Computed values

α-Al$_2$O$_3$, (Mg$_{\mathrm{Al}}$ + Zn$_{\mathrm{Al}}$) complex, charge 0, spin 1, about C1 symmetry, nucleus: O with 3 Al at 1.85 to 1.98 Å and 1 Zn at 1.93 Å, 2.89 Å from the atom with the most spin by HSE06 -> principal ¹⁷O hyperfine value (smallest in size) 1.66 MHz, principal ¹⁷O hyperfine value (middle in size) 3.19 MHz, principal ¹⁷O hyperfine value (largest in size) -38.5 MHz, core-polarization part of the isotropic ¹⁷O hyperfine coupling 11.8 MHz
HfZrO4 (Pc), Al on Zr's site next to Ti on Hf's site, polar orthorhombic phase, Hf and Zr in alternate (001) planes, charge -2, spin 1/2, about C1 symmetry, nucleus: O with 1 Ti at 2.02 Å and 2 Zr at 2.03 to 2.15 Å, 2.02 Å from the atom with the most spin by HSE06 -> principal ¹⁷O hyperfine value (smallest in size) 1.76 MHz, principal ¹⁷O hyperfine value (middle in size) 4.24 MHz, principal ¹⁷O hyperfine value (largest in size) 4.76 MHz, core-polarization part of the isotropic ¹⁷O hyperfine coupling -0.89 MHz
HfO$_2$ (Pca2$_1$), (Si$_{\mathrm{Hf}}$ + Ti$_{\mathrm{Hf}}$) complex, charge -3, spin 3/2, about C1 symmetry, nucleus: O with 3 Hf at 2.08 to 2.14 Å, 5.76 Å from the atom with the most spin by HSE06 (remark: a state with opposed spins is lower; the ground state is unsure; the electron may be partly the host's own) -> principal ¹⁷O hyperfine value (smallest in size) -13.4 MHz, principal ¹⁷O hyperfine value (middle in size) -13.4 MHz, principal ¹⁷O hyperfine value (largest in size) -17.7 MHz, core-polarization part of the isotropic ¹⁷O hyperfine coupling 0.85 MHz
baddeleyite (ZrO$_2$), W$_{\mathrm{Zr}}$, charge 0, spin 1, about C1 symmetry, nucleus: O with 1 W at 2.02 Å and 2 Zr at 2.07 to 2.18 Å, 2.02 Å from the atom with the most spin by HSE06 -> principal ¹⁷O hyperfine value (smallest in size) 0.39 MHz, principal ¹⁷O hyperfine value (middle in size) 3.17 MHz, principal ¹⁷O hyperfine value (largest in size) -4.67 MHz, core-polarization part of the isotropic ¹⁷O hyperfine coupling 1.15 MHz
monoclinic Ga$_2$O$_3$, (Fe$_{\mathrm{Ga}}$ + Si$_{\mathrm{Ga}}$) complex, charge +1, spin 5/2, on the Ga site with 4 O at a mean 1.84 Å and the Ga site with 6 O at a mean 2.00 Å, about Cs symmetry, nucleus: O with 3 Ga at 1.87 to 2.09 Å and 1 Fe at 2.12 Å, 2.12 Å from the atom with the most spin, mean of 2 alike by HSE06 -> principal ¹⁷O hyperfine value (smallest in size) -6.82 MHz, principal ¹⁷O hyperfine value (middle in size) -7.06 MHz, principal ¹⁷O hyperfine value (largest in size) -14.5 MHz, core-polarization part of the isotropic ¹⁷O hyperfine coupling 1.84 MHz
bixbyite Y$_2$O$_3$, (Ca$_{\mathrm{Y}}$ + N$_{\mathrm{O}}$) complex, charge -1, spin 1/2, on the Y site with 6 O at a mean 2.28 Å, about C1 symmetry, nucleus: O with 4 Y at 2.26 to 2.31 Å, 3.0 Å from the atom with the most spin by HSE06 -> principal ¹⁷O hyperfine value (smallest in size) -5.48 MHz, principal ¹⁷O hyperfine value (middle in size) -5.53 MHz, principal ¹⁷O hyperfine value (largest in size) -19.9 MHz, core-polarization part of the isotropic ¹⁷O hyperfine coupling 3.86 MHz
wurtzite ZnO, Ir$_{\mathrm{Zn}}$, charge 0, spin 3/2, about C3v symmetry, nucleus: O with 3 Zn at 1.96 to 1.97 Å and 1 Ir at 2.13 Å, 2.13 Å from the atom with the most spin by HSE06 -> principal ¹⁷O hyperfine value (smallest in size) -14.3 MHz, principal ¹⁷O hyperfine value (middle in size) -14.3 MHz, principal ¹⁷O hyperfine value (largest in size) -23.0 MHz, core-polarization part of the isotropic ¹⁷O hyperfine coupling 5.01 MHz
periclase (MgO), Sn$_{\mathrm{Mg}}$, charge +1, spin 1/2, about Oh symmetry, nucleus: O with 5 Mg at 2.07 to 2.16 Å and 1 Sn at 2.18 Å, 2.18 Å from the atom with the most spin, mean of 6 alike by HSE06 (remark: this charge is never the stable one) -> principal ¹⁷O hyperfine value (smallest in size) -104 MHz, principal ¹⁷O hyperfine value (middle in size) -104 MHz, principal ¹⁷O hyperfine value (largest in size) -147 MHz, core-polarization part of the isotropic ¹⁷O hyperfine coupling 9.73 MHz